Relaxed structures from a DFT study of the reaction AsH3(g) → AsH2* + H* (dissociative adsorption) at the two atoms of one dimer (bare Si and bare Si) on clean Si(001)-2×1, with one Sn atom in the nearest like top site that isn't bonded to the site

They can include metastable forms and reference structures, such as a clean host or a free molecule. Learned potentials proposed many of the starting structures, and made any amorphous part.

A slab (AsH35Si111Sn), relaxed in r2SCAN+rVV10 with the first 64 atoms held:
148
Lattice="15.3748 0 0 0 15.3748 0 0 0 25" pbc="T T F"
H 1.922 0.789 6
H 5.766 0.789 6
H 9.609 0.789 6
H 13.453 0.789 6
H 1.922 3.055 6
H 5.766 3.055 6
H 9.609 3.055 6
H 13.453 3.055 6
H 1.922 4.633 6
H 5.766 4.633 6
H 9.609 4.633 6
H 13.453 4.633 6
H 1.922 6.899 6
H 5.766 6.899 6
H 9.609 6.899 6
H 13.453 6.899 6
H 1.922 8.476 6
H 5.766 8.476 6
H 9.609 8.476 6
H 13.453 8.476 6
H 1.922 10.742 6
H 5.766 10.742 6
H 9.609 10.742 6
H 13.453 10.742 6
H 1.922 12.32 6
H 5.766 12.32 6
H 9.609 12.32 6
H 13.453 12.32 6
H 1.922 14.586 6
H 5.766 14.586 6
H 9.609 14.586 6
H 13.453 14.586 6
Si 1.922 1.922 6.968
Si 5.766 1.922 6.968
Si 9.609 1.922 6.968
Si 13.453 1.922 6.968
Si 1.922 5.766 6.968
Si 5.766 5.766 6.968
Si 9.609 5.766 6.968
Si 13.453 5.766 6.968
Si 1.922 9.609 6.968
Si 5.766 9.609 6.968
Si 9.609 9.609 6.968
Si 13.453 9.609 6.968
Si 1.922 13.453 6.968
Si 5.766 13.453 6.968
Si 9.609 13.453 6.968
Si 13.453 13.453 6.968
Si 0 1.922 8.327
Si 3.844 1.922 8.327
Si 7.687 1.922 8.327
Si 11.531 1.922 8.327
Si 0 5.766 8.327
Si 3.844 5.766 8.327
Si 7.687 5.766 8.327
Si 11.531 5.766 8.327
Si 0 9.609 8.327
Si 3.844 9.609 8.327
Si 7.687 9.609 8.327
Si 11.531 9.609 8.327
Si 0 13.453 8.327
Si 3.844 13.453 8.327
Si 7.687 13.453 8.327
Si 11.531 13.453 8.327
Si 7.654 0.002 9.682
Si 11.569 0 9.694
Si 15.341 -0.001 9.691
Si 3.883 3.844 9.699
Si 7.648 3.841 9.695
Si 11.559 3.844 9.685
Si 15.326 3.844 9.673
Si 3.888 7.689 9.669
Si 7.651 7.685 9.677
Si 11.57 7.687 9.691
Si 15.342 7.689 9.689
Si 3.878 11.531 9.691
Si 7.648 11.533 9.689
Si 11.573 11.53 9.672
Si 15.329 11.531 9.673
Si 3.887 15.373 9.671
Si 1.94 -0.001 10.94
Si 1.902 3.844 10.938
Si 1.941 7.688 10.938
Si 9.602 7.678 10.949
Si 1.904 11.531 10.938
Si 9.622 11.528 10.934
Si 9.604 0.005 10.959
Si 9.605 3.841 10.964
Si 13.447 3.844 11.125
Si 5.763 7.693 11.116
Si 13.46 7.692 11.146
Si 13.452 11.532 11.122
Si 5.763 15.368 11.118
Si 5.771 3.844 11.168
Si 5.762 11.529 11.151
Si 13.457 15.372 11.151
Si 1.917 1.922 12.266
Si 9.61 1.921 12.306
Si 1.921 5.766 12.265
Si 9.605 5.76 12.286
Si 1.925 9.609 12.265
Si 9.614 9.613 12.254
Si 9.62 13.444 12.265
Si 1.923 13.452 12.267
Si 5.758 1.893 12.547
Si 13.45 1.929 12.541
Si 5.766 5.796 12.545
Si 13.447 5.763 12.536
Si 5.775 9.599 12.544
Si 13.451 9.623 12.542
Si 13.454 13.438 12.545
Si 5.766 13.461 12.544
Si 7.771 1.697 13.796
Si 3.733 1.807 13.8
Si 0.099 2.032 13.797
Si 11.453 2.059 13.838
Si 0.098 5.655 13.793
Si 11.424 5.657 13.786
Si 3.739 5.883 13.798
Si 7.78 6.02 13.788
Si 3.745 9.499 13.797
Si 7.805 9.506 13.792
Si 0.103 9.723 13.795
Si 11.408 9.711 13.762
Si 0.105 13.338 13.799
Si 11.433 13.344 13.802
Si 7.798 13.529 13.787
Si 3.74 13.566 13.801
Si 0.976 -0.001 14.53
Si 10.562 0.009 14.533
Si 2.866 3.847 14.528
Si 0.981 7.688 14.519
Si 2.865 11.531 14.532
Si 8.683 11.518 14.504
Si 10.663 7.691 14.733
Sn 8.681 3.859 14.822
Si 10.902 11.518 15.244
Si 8.338 15.304 15.249
Si 3.197 -0.001 15.259
Si 0.639 3.845 15.25
Si 3.199 7.692 15.254
Si 8.31 7.755 15.313
Si 0.64 11.529 15.26
Si 11.243 3.874 15.382
As 11.663 7.724 16.945
H 13.162 7.726 17.044
H 11.324 8.898 17.812
H 11.328 6.582 17.854
